## Pnma CaTiO₃(001)/F4̄3m BP(110)
r2SCAN+rVV10 results
work of separation (WoS): 1.60 J m⁻²
smallest cross-interface atomic separation: 1.47 Å
interfacial dipole: -2.20 eV

## P-3m1 BaMg2Sb2(0001) on F-43m GaAs(100), fit 3
r2SCAN+rVV10 results
work of separation (WoS): 0.986 J m⁻²
smallest cross-interface atomic separation: 2.55 Å
interfacial dipole: -1.07 eV

## Fm3̄m HfO₂(111)/Fm3̄m CsH(100)
r2SCAN+rVV10 results
work of separation (WoS): 0.481 J m⁻²
smallest cross-interface atomic separation: 1.91 Å
interfacial dipole: 1.49 eV

## C2/c Bi₂Se₃O₁₀(100)/R3̄ La₄Ti₃O₁₂(101̄4)
r2SCAN+rVV10 results
work of separation (WoS): 0.845 J m⁻²
smallest cross-interface atomic separation: 1.80 Å
interfacial dipole: 1.55 eV